DFT results

boron nitride (BN) (F-43m), interstitial Na diffusion, path: the lowest for long-range travel, charge +1
functional: DFT-r2SCAN
remark: not checked against measurements
diffusion barrier at -1.5% volume change under isotropic (hydrostatic) strain: 1.936 eV
diffusion barrier at +1.5% volume change under isotropic (hydrostatic) strain: 1.679 eV
activation energy for migration in the most favorable orientation, (001) biaxial strain of -2%: 1.963 eV
activation energy for migration in the most favorable orientation, (001) biaxial strain of +2%: 1.470 eV
migration energy at -1% strain under uniaxial stress along [110], most favorable orientation: 1.712 eV
migration energy at +1% strain under uniaxial stress along [110], most favorable orientation: 1.541 eV

a-SiO2 on (010)-oriented β-Ga2O3, O atom (bonded to 4 Ga at 1.82 to 2.18 Å; 2.3 Å into the β-Ga2O3 from the interface) in a stack
functional: DFT-HSE06
remark: one small model of the interface
IAO atomic charge of oxygen in the electronic ground state: -0.76 e

pristine RuAl(110), C atom (bonded to 2 H, C and Al) of intact adsorbed AlEt3, surface coverage 1.00 nm⁻²
functional: RPBE ΔSCF on r²SCAN+rVV10 geometries
remark: not checked against measurements
core-level C 1s binding-energy shift (relative to C bonded to 2 H, C and Al in gaseous AlEt3, after adding the adsorbate-free surface's work function): -1.28 eV

bromine-passivated (2×1) reconstruction of the silicon (001) surface, outside the reaction site, reaction SiHCl3(g) → SiHCl2* + Cl* (dissociative adsorption) at the two atoms of one dimer (bare Si and bare Si), 2.36 nm² slab cell
functional: RPBE//r²SCAN+rVV10
remark: not checked against measurements
E_ads of the unreacted molecule (negative = bound): 0.37 eV
product energy referenced to the separated reactants: -0.61 eV

gaseous Ni(CO)2(N2), name: dicarbonyl(dinitrogen)nickel
functional: ωB97M-V//ωB97X-D3(BJ)
energy of the optimised cation relative to the vertically ionised molecule: -0.59 eV
ΔE for anion relaxation from the neutral equilibrium structure: -0.13 eV

gas-phase reaction SnH3Cl → SnH2Cl + H
functional: a collision-limit estimate on CCSD(T)//PBE0-D3(BJ)
remark: not checked against measurements
log₁₀ of the upper-bound high-pressure-limit rate coefficient in s⁻¹ at 200 °C: -17.5
log₁₀ of the upper-bound high-pressure-limit rate coefficient in s⁻¹ at 300 °C: -11.5
log₁₀ of the upper-bound high-pressure-limit rate coefficient in s⁻¹ at 400 °C: -7.2

TiN(001)/m-HfO2(010)/TiN(001) stack with 3.7 extra O atoms per nm², model's 36 N atoms bonded to six Ti in the electrode in a stack
functional: PBEsol on r²SCAN geometries
remark: atoms' shifts narrowly missed their lab check; one small model of the interface
avg. N 1s ΔBE (initial state, vs. electrode-interior avg.): -0.05 eV
lower end of the range of initial-state N 1s XPS shifts relative to the mean line within the electrode: -0.21 eV
highest N 1s binding energy shift in the initial-state approximation, relative to the average binding energy in the electrode interior: 0.02 eV

polar orthorhombic (Pca2_1) ZrO2, Ge on 6.25% of cation sites, dopants filling adjacent cation planes in turn, planes normal to the polar phase's c axis, stress-free Zr30Ge2O64 supercell, uniform polarization switching with interchange of the polar and nonpolar layers
functional: r²SCAN+rVV10
volume per cation site at the transition state: 33.86 Å³
calculated E_gap (at the transition state): 4.50 eV

amorphous InGaZnO4 of low density (4.75 g/cm³), O atom (bonded to 2 Ga and 1 Zn at 1.80 to 2.01 Å), defect-free, quenched sample 4
functional: r²SCAN with semicore states
remark: such values missed their lab check; a learned potential made the glass
C_Q(¹⁷O): 3.91 MHz

4H-carborundum (P63mc), H–O defect pair (H_{i}–O_{C}), 4H polytype, charge 0, spin 1/2, on the quasi-cubic site of C, about C1 symmetry, nucleus: C with 4 Si at 1.88 to 1.89 Å, 4.66 Å from the atom with the most spin
functional: PBEsol on HSE06 geometries
remark: this charge is never the stable one; rough, as it's sensitive to the k-mesh
isotropic HFCC for ¹³C: 17.6 MHz
¹³C anisotropic hyperfine parameter b (A∥ = a + 2b): 1.20 MHz

WOCl2* on Si-terminated t-WSi2(112)
functional: optB88-vdW//rev-vdW-DF2
remark: the same calculation in rev-vdW-DF2 missed its lab check; some starts fell apart, so it may be short-lived
ΔE_ads (negative for stable adsorption): -3.97 eV
E_f (vs. W(s), HCl(g), H2O(g), H2(g)): -2.77 eV

gaseous RhOBr⁻, quartet, anion of: bromooxorhodium
functional: ωB97X-D3(BJ)
interatomic distance d(Rh-O): 1.738 Å
interatomic distance d(Rh-Br): 2.512 Å
Br–Rh–O angle: 180 degrees

the gas-phase dissociative ionization e⁻ + SiH2Cl → SiHCl + H⁺ + 2 e⁻
functional: PBE0-D3(BJ)//ωB97X-D3(BJ)
remark: not checked against measurements
minimum energy thermochemically required for the reaction at 0 K: 16.22 eV

breaking of the Ga-N bond in a cluster model of GaN, Ga(OH)2(H2O)-NH2, on reaction with HF in the aqueous phase, 3 additional explicit H₂O, etchant at 1 mol L⁻¹, path starting with binding of the new group at the metal center
functional: ωB97M-V/C-PCM//B3LYP-D4
remark: this method missed its lab check; the metal has fewer neighbors than in many solids, so may react far more easily than its film; the metal may hold too few waters; ωB97M-V's barriers on metals are below measured ones
overall free-energy barrier ΔG‡ (25 °C, largest climb from the reactants or any earlier minimum): 40.1 kJ mol⁻¹
common logarithm of the transition-state theory (TST) rate per bond per second in 1 molar etchant at 25 °C: 5.8

gaseous ScEtCl2, name: dichloro(ethyl)scandium
functional: ωB97M-V//ωB97X-D3(BJ)
C 2p contribution to the orbital from which the electron is removed in vertical ionisation: 67 %
Sc 3d contribution to the orbital from which the electron is removed in vertical ionisation: 14 %
H 1s contribution to the orbital from which the electron is removed in vertical ionisation: 8 %
portion of the vertically ionised orbital falling outside the shells occupied in the free atoms: 5 %
root-mean-square radius of the orbital emptied on vertical ionisation: 1.5 Å

perovskite SrTiO3, (001) film at +1% biaxial strain, space group Ima2, pseudocubic axes a ≤ b, single domain at 0 K and fixed strain
functional: DFT-PBEsol
remark: the same calculation in r2SCAN+rVV10 missed its lab check; a very soft mode makes the permittivity uncertain normal to the film; the cell is polar, so this may be a frozen ferroelectric's response; omits the quantum motion that keeps real SrTiO3 non-polar
average total (electronic + ionic) dielectric constant: 169
total (electronic + ionic) out-of-plane dielectric constant: 248
zero-frequency relative permittivity along a: 128
static dielectric constant along b: 130
ε_c(0): 248